Simulation summary

A Ga atom (bonded to 4 O at 1.82 to 1.93 Å; 2.8 Å from the defect's centre; 0.8 Å into the amorphous InGaZn4O7 from the interface) at an O vacancy (charge +2; 0.6 Å into the amorphous InGaZn4O7 from the interface) in a stack of amorphous HfO2/amorphous InGaZn4O7 heterostructure was studied in HSE06 (remark: one small model of the interface; includes a wider rearrangement of the stack), where its intrinsic-atomic-orbital (IAO) charge of Ga (ground state) equals 0.98 e.
Within r²SCAN+rVV10//rev-vdW-DF2, the reaction Ni(iPr-amd)2* → Ni(CH3CH(CH2)NC(CH3)NCH(CH3)CH3)(iPr-amd)* + H* on Al/Ni-terminated NiAl(110) precovered with 12.2 Al per nm² (1.64 nm² cell, iPr-amd: N,N'-diisopropylacetamidinate) (remark: the same calculation in rev-vdW-DF2 missed its lab check on clean surfaces' barriers; the surface itself rearranges) is found to have an activation barrier from the adsorbed reactant of 1.28 eV.
Within r²SCAN+rVV10, a slab model of the orthorhombic Pca21 Hf0.5Zr0.5O2 (011) surface (free-standing, 8 cation layers) (polar axis ∥ c, Hf–Zr alternating planes, -3% biaxial strain, 1(OH⁻ on +P face + H⁺ on −P face) per 35 Å²) (remark: not checked against measurements; it may have no barrier to the lower form; sensitive to the arrangement of H; only metastable) is found to have a vacuum level at the polarization's positive face minus that at its negative face of 1.08 eV.
The point defect P(O) in ordered Mg0.5Zn0.5O (Pmc21) (ordered alloy, Wyckoff position 2a, neighbors: 2 Mg + 2 Zn, mean distance 1.98 Å) was studied in r2SCAN (remark: this charge state isn't settled), where its Bader charge of the P atom (defect charge +1) equals -0.37 e.
Within r²SCAN with semicore states, an O atom (bonded to 3 In and 1 Ga at 1.94 to 2.21 Å) in amorphous 10:1:1 indium-gallium-zinc oxide (defect-free quenched configuration #6) (remark: such values missed their lab check; a learned potential made the glass) is found to have a quadrupole coupling C_Q of ¹⁷O of -2.13 MHz.
A Zn atom (with a share of the trapped electrons; neighbours O at 1.94, 2.04 and 2.21 Å; nearest metal Ga at 2.51 Å; 1.56 Å from the defect) at an O vacancy (charge 0; the missing O was bonded to 1 Ga and 3 Zn; nearest metals Zn at 1.6 Å, Ga at 1.7 Å, Zn at 2.3 Å, Zn at 2.5 Å and In at 3.2 Å) in amorphous In-Ga-Zn oxide (In:Ga:Zn = 3:2:1) was studied in HSE06 ΔSCF on r²SCAN geometries (remark: not checked against measurements; a learned potential made the glass), where its core-level Zn 2p binding-energy shift (relative to its element's mean in the defect-free film) equals -0.23 eV.
A C atom (bonded to H, 2 C and Co; C-C 1.50 to 1.51 Å, C-Co 2.02 Å) of intact adsorbed CoCp2 on clean (111) surface of iridium (surface coverage 0.98 nm⁻²) was studied in r²SCAN on r²SCAN+rVV10 geometries (remark: partly dissociated, with a bond stretched by over 18%; may be in another magnetic state), where its Bader charge of C (ground state) equals -0.10 e, its Bader charge of C (with the core hole, counting its charge) equals -1.03 e and its adsorbate's gain of Bader electrons with the core hole (which overstates the charge transfer) equals 0.89.
An O atom (bonded to 1 Ga and 3 Zn; 2.70 Å from the defect) at interstitial H (charge -1; as a hydroxyl; nearest metals Zn at 2.4 Å, Zn at 2.6 Å, Zn at 2.6 Å, Zn at 2.6 Å and Zn at 2.7 Å) in a-GaZnO (Ga:Zn = 1:2) was studied in r2SCAN (remark: such values missed their lab check; a learned potential made the glass; metals trap two of the electrons, and in HSE06 such forms are almost never as stable as charge +1; includes a lasting rearrangement of the glass), where its quadrupole coupling C_Q of ¹⁷O equals -2.09 MHz and its field-gradient asymmetry η equals 0.46.
Within r2SCAN, an O atom (bonded to 3 Ga; 2.66 Å from the defect) at interstitial H (charge -1; as a hydroxyl; nearest metals Ga at 2.4 Å, Ga at 2.6 Å, Ga at 2.7 Å, Zn at 3.0 Å and Ga at 3.2 Å) in a-GaZnO (Ga:Zn = 5:1) (remark: such values missed their lab check; a learned potential made the glass; metals trap two of the electrons) is found to have a quadrupole coupling C_Q of ¹⁷O of 5.04 MHz and a field-gradient asymmetry η of 0.63.
A Cl atom (bonded to Al of the surface; accepting an H bond from O) of reacted HCl (split into Cl (on Al) and H (on O)) on hydroxylated α-Al2O3(1-102) (4.1 terminal OH/nm², 4.1 bridging OH/nm²) (surface coverage 0.82 nm⁻²) was studied in PBEsol ΔSCF on r²SCAN+rVV10 geometries (remark: not checked against measurements; other products may be lower), where its core-level Cl 2p3/2 binding-energy shift (relative to Cl bonded to H in gaseous HCl) equals -3.93 eV.
Within rev-vdW-DF2//r²SCAN+rVV10, the etch step (*O)Si(OH)3 + H2O(g) + H2O(g) → *OH + H2O(g) + Si(OH)4(g) (H2O breaking the last Si-O back bond, with a second H2O as the proton's relay; once the site has reacted with 2 H2O) on non-crystalline Si2N2O with functional groups at areal densities of 1.7 nm⁻² (NH2), 3.4 nm⁻² (OH) and 3.4 nm⁻² (NH) (scission of the 1.68 Å bond at the Si with starting Si-O bonds of 1.62, 1.63, 1.63 and 1.68 Å, in-plane cell area 1.18 nm²) (remark: not checked against measurements; its edge-sharing tetrahedra may be unusually reactive; one patch of a glass that a learned potential made; one site of one small amorphous model; the surface is metastable, as it has a lower form) is found to have a reaction energy (from the separated reactants to the separated products) of -1.02 eV, a reaction energy (from the separated reactants to the adsorbed products, before desorption) of -2.20 eV and a desorption energy of both gaseous products of 1.19 eV.
Within r2SCAN, an O vacancy with added N near the interface of amorphous SiO2 on amorphous InGaZnO4 (0.3 Å into the amorphous SiO2 from interface 1) (remark: one site in one model; a metastable level in HSE06; the defect moves or rebonds away from this site; a nearby site is lower; a lower state of another sort isn't counted; includes a wider rearrangement of the stack; an unsure charge correction; its depth differs with its charge; the same calculation in HSE06 missed its lab check) is found to have a transition level above valence band of amorphous InGaZnO4 (+4/+3) of 0.35 eV.